First-principles data

GaInPSb [Pmm2, no. 25] / HSE06 (remark: doubtful: the step to a band edge, which was taken from another method's bands, may not hold here) / theoretical bandgap: 0.0 eV
SrPbHfTiO₆ [Pmmm, no. 47], (001) in-plane biaxial strain of -3% / LDA / m_h* (harmonic average over directions): 0.492 m₀
B₂NP [P3m1, no. 156], under uniaxial strain of +0.5% in the [11̄00] direction / MACE-MPA-0 (machine-learned potential) / lowest ω_opt(Γ) (< 0 if imaginary): 269.1 cm-1
SiO₂ [I4₁/amd, no. 141] / PBE (remark: doubtful: it includes the strain energy of another functional's geometry) / ΔE_f: -2.5 eV per atom; vs experimental value: SiO2 (cristobalite): formation enthalpy = -909.5 kJ/mol, or -3.142 eV/atom (298 K)
ZnSiO₃ [R32, no. 155], under uniaxial strain of -2% in the [0001] direction / PBE+D3 / theoretical bandgap: 3.3 eV
Si₅C₃ [Cm, no. 8], +1.5% [001]/[010] shear strain / optB88-vdW / N(E) within ~0.2 eV of E_F: 0.100 states/eV per atom / strain energy per atom: 1.134 meV/atom / τ: 1.935 GPa
Y₃NbO₇ [Cmcm, no. 63] / PBE (remark: doubtful) / m_e*: 1.63 m₀
hcp Sn [P63/mmc], at 4.5 GPa / PBE / (V − V_0)/V_0: -7.632 %